Simulation summary

r2SCAN gives CuScS2 [P3m1] a mean voltage with Li down to 0.05 V of 0.91 V, a capacity for Li down to 0.05 V of 621 mAh/g and a change of volume with Li down to 0.05 V of 73 %. r2SCAN predicts that orthorhombic Fe2B7 [Pbam] has a density of 4.83 g/cm³, an energy above competing phases of 15 meV/atom, a cohesive energy of 5.95 eV/atom and a states at Fermi level of 0.17 per eV per atom.